First-principles data

NiAs-type molybdenum mononitride (P63/mmc, #194), ε_[1-100] = +1.5%, uniaxial by PW91 -> average DOS within approximately ±0.2 eV of the Fermi level 0.466 states/eV per atom, mean carrier speed at the Fermi energy 6.923 10⁵ m/s
rhombohedral C1 Ge5 Sn2 (R3m, #160) by PET-OMat-S (machine-learned potential) (remark: without LO-TO splitting) -> highest-frequency Γ mode without LO–TO splitting 562 1/cm